| compound | space group | method | lowest optical phonon at the zone centre (negative if imaginary) [cm⁻¹] | resistivity from phonons at 300 K (in the basal plane) [μΩ cm] | resistivity from phonons at 300 K (along c) [μΩ cm] | electron-phonon coupling constant λ | electrons' mean free path at 300 K [nm] |
|---|---|---|---|---|---|---|---|
| Sc2HfAlN | P4/mmm | PBEsol | 176.2 | 22.51 | 23.66 | 0.306 | 6.469 |